{"formula": "CSi", "sg": "P63mc, no. 186", "case": "P substituting for C at an a-type threading edge dislocation (TED), 4H crystal, dislocation running along [0001], b = 1/3⟨11-20⟩, plane of glide (1-100), energetically preferred core of those found, line coverage of one defect per 10.1 Å", "xc": "HSE06 on r2SCAN geometries", "remark": "the same calculation in r2SCAN missed its lab check in Si; may not be converged with the cell's size; a better reconstructed core would probably bind less", "binding energy to the dislocation (positive if they attract, Fermi level at mid-gap, charge 0 at the core and +1 in the bulk) [eV]": 3.81, "binding energy to the dislocation (positive if they attract, charge +1) [eV]": 3.78}
{"formula": "a 5-atom Bi cluster on bare GaAs(110)", "case": "unreacted with the surface", "xc": "PBEsol", "remark": "the same calculation in r2SCAN+rVV10 missed its lab check; the flat form isn't level", "energy of the heaped or upright form less the flat-lying form [eV]": -0.16}
{"formula": "a-SiO2 with a low mass density", "case": "reaction Si-O + NH3 → Si-NH2 + H-O of one molecule with one Si-O bond, minimum over the sampled bonds of this type", "xc": "r2SCAN+rVV10", "remark": "barely checked against measurements; the glass is a bond-switching model; probably about 0.2 eV too low, to judge by coupled cluster on molecules", "transition-state energy (relative to the free gas and the empty glass) [eV]": 0.56}
{"formula": "short-circuited Rh/o-Hf0.5Zr0.5O2/Rh heterostructure (polar Pca2_1 phase, all layers (111)-oriented)", "case": "6 cation planes thick, ordered alloy, fcc Rh strained to fit the film, abrupt single-domain model, polarization counted from cubic fluorite, with 1 O added for each outermost cation at its top interface, polarized toward the top interface", "xc": "RPBE on r2SCAN+rVV10 geometries", "remark": "not checked against measurements", "shift of the top interface's electron barrier from the stoichiometric interface's [eV]": 0.72}
{"formula": "clean diamond(100)-(2×1) surface with symmetric dimers", "case": "C atom (in C2H5O; bonded to 2 H, O and C) of reacted EtOH (split into C2H5O (on C) and H (on C)), θ = 0.99 nm⁻²", "xc": "PBEsol ΔSCF on r2SCAN+rVV10 geometries", "remark": "other products may be lower", "core-level C 1s binding energy (from the vacuum level of the adsorbate-free surface, calibrated to one measured line) [eV]": 291.62, "core-level C 1s binding-energy shift (relative to the substrate's own line) [eV]": 0.56}
{"formula": "gaseous Mo(CO)2(PMe3)", "case": "name: dicarbonyl(trimethylphosphine)molybdenum", "xc": "G0W0@ωB97X-D3(BJ)//ωB97X-D3(BJ)", "remark": "not checked against measurements", "binding energy of occupied level 13 (counted from the highest, with levels of like energy grouped) [eV]": 16.9, "binding energy of occupied level 14 (counted from the highest, with levels of like energy grouped) [eV]": 18.0, "binding energy of occupied level 15 (counted from the highest, with levels of like energy grouped) [eV]": 22.5, "binding energy of occupied level 16 (counted from the highest, with levels of like energy grouped) [eV]": 24.4, "binding energy of occupied level 17 (counted from the highest, with levels of like energy grouped) [eV]": 32.1}
{"formula": "amorphous InZnO_x (In/Zn = 1/2)", "case": "O atom (bonded to 1 In and 3 Zn; 3.49 Å from the defect) at interstitial H (charge -1; as H on metal; nearest metals Zn at 1.7 Å, Zn at 1.7 Å, Zn at 2.6 Å, Zn at 2.7 Å and Zn at 2.9 Å)", "xc": "LAK on r2SCAN geometries", "remark": "such values missed their lab check; a learned potential made the glass; usually not the lowest form at this charge; includes a lasting rearrangement of the glass; the sign means little, as η is near 1", "quadrupole coupling C_Q of ¹⁷O [MHz]": -2.59}
{"formula": "bare monoclinic-phase HfO2 (001) substrate", "case": "Si atom (bonded to 4 H, and to O and Hf of the surface) of intact adsorbed SiH4, θ = 0.95 nm⁻²", "xc": "PBEsol ΔSCF on r2SCAN+rVV10 geometries", "remark": "its lab check passed, but had no case like this; the surface is metastable, as it has a lower form; at best metastable, as a reacted form is lower; a bond of the surface opens", "core-level Si 2p3/2 binding energy (from the vacuum level of the adsorbate-free surface, calibrated to one measured line) [eV]": 107.14}